Computed values

Within ωB97X-D3(BJ), gaseous MnMe(CO)2⁺ (sextet, cation of: dicarbonyl(methyl)manganese) is found to have a Hirshfeld charge on Mn of 0.61 e, a charge on the methyl ligand from Hirshfeld population analysis of -0.12 e, a Hirshfeld charge on each CO ligand of 0.25 e, a Mn Hirshfeld spin population of 4.72, a Hirshfeld spin population of the methyl group of 0.12 and a net spin population on each carbon monoxide ligand by Hirshfeld partitioning of 0.08. gaseous MnH(CO)2⁺ (sextet, cation of: dicarbonylhydridomanganese) was studied in ωB97X-D3(BJ), where its Hirshfeld charge on Mn equals 0.59 e, its Hirshfeld charge on H equals -0.12 e, its Hirshfeld charge on each CO ligand equals 0.27 e, its Mn Hirshfeld spin population equals 4.80, its H Hirshfeld spin population equals 0.04 and its net spin population on each carbon monoxide ligand by Hirshfeld partitioning equals 0.08. gaseous MnI2 (name: manganese diiodide) was studied in ωB97X-D3(BJ), where its Hirshfeld charge on Mn equals 0.44 e, its Hirshfeld net atomic charge on each iodine equals -0.22 e, its Mn Hirshfeld spin population equals 4.76 and its Hirshfeld spin on each I equals 0.12. Within ωB97X-D3(BJ), gaseous MnCp(NH2) (name: amido(cyclopentadienyl)manganese) is found to have a Hirshfeld charge on Mn of 0.43 e, a net Hirshfeld charge on the C₅H₅ ligand of -0.16 e, a Hirshfeld group charge q(NH2) of the amido ligand of -0.27 e, a Mn Hirshfeld spin population of 4.60, a Hirshfeld spin population ρs(Cp) of 0.25 and a Hirshfeld spin density on the amido ligand of 0.16. gaseous MnMe(CO)4⁺ (quartet, cation of: tetracarbonyl(methyl)manganese) was studied in ωB97X-D3(BJ) (remark: a ground state's spin is unsure), where its Hirshfeld charge on Mn equals 0.21 e, its charge on the methyl ligand from Hirshfeld population analysis equals -0.06 e, its least positive net Hirshfeld charge on one coordinated CO equals 0.18 e, its most positive Hirshfeld charge on a single CO ligand equals 0.24 e, its Mn Hirshfeld spin population equals 2.96 and its Hirshfeld spin population of the methyl group equals -0.09. gaseous MnCl(CO)4⁻ (doublet, anion of: tetracarbonylchloromanganese) was studied in ωB97X-D3(BJ), where its Hirshfeld charge on Mn equals -0.10 e, its Hirshfeld charge on Cl equals -0.40 e, its least positive net Hirshfeld charge on one coordinated CO equals -0.17 e, its most positive Hirshfeld charge on a single CO ligand equals -0.08 e, its Mn Hirshfeld spin population equals 0.74 and its Cl Hirshfeld spin population equals 0.06. Within ωB97X-D3(BJ), gaseous MnS2⁺ (triplet, rearranged, cation of: manganese disulfide) is found to have a Hirshfeld charge on Mn of 0.65 e, a Hirshfeld net atomic charge on each sulfur of 0.17 e, a Mn Hirshfeld spin population of 3.27 and a Hirshfeld spin on each S of -0.63. gaseous MnS⁻ (septet, anion of: manganese monosulfide) was studied in ωB97X-D3(BJ) (remark: a ground state's spin is unsure), where its Hirshfeld charge on Mn equals -0.20 e, its Hirshfeld charge on S equals -0.80 e, its Mn Hirshfeld spin population equals 5.74 and its S Hirshfeld spin population equals 0.26. Within ωB97X-D3(BJ), gaseous MnOCl2 (name: dichlorooxomanganese) is found to have a Hirshfeld charge on Mn of 0.51 e, a Hirshfeld charge on O of -0.21 e, a Hirshfeld net atomic charge on each chlorine of -0.15 e, a Mn Hirshfeld spin population of 3.02, an O Hirshfeld spin population of -0.19 and a Hirshfeld spin on each Cl of 0.08. gaseous Mn(OH)(CO)3⁻ (doublet, anion of: tricarbonyl(hydroxo)manganese) was studied in ωB97X-D3(BJ), where its Hirshfeld charge on Mn equals -0.01 e, its Hirshfeld charge on the hydroxyl group equals -0.32 e, its least positive net Hirshfeld charge on one coordinated CO equals -0.23 e, its most positive Hirshfeld charge on a single CO ligand equals -0.21 e, its Mn Hirshfeld spin population equals 0.90 and its Hirshfeld spin density on the hydroxide ligand equals 0.05. Within ωB97X-D3(BJ), gaseous MnCl(CO)2⁺ (sextet, cation of: dicarbonylchloromanganese) is found to have a Hirshfeld charge on Mn of 0.60 e, a Hirshfeld charge on Cl of -0.17 e, a Hirshfeld charge on each CO ligand of 0.28 e, a Mn Hirshfeld spin population of 4.63, a Cl Hirshfeld spin population of 0.21 and a net spin population on each carbon monoxide ligand by Hirshfeld partitioning of 0.08. gaseous MnMe⁻ (sextet, anion of: methylmanganese) was studied in ωB97X-D3(BJ), where its Hirshfeld charge on Mn equals -0.52 e, its charge on the methyl ligand from Hirshfeld population analysis equals -0.48 e, its Mn Hirshfeld spin population equals 4.94 and its Hirshfeld spin population of the methyl group equals 0.06.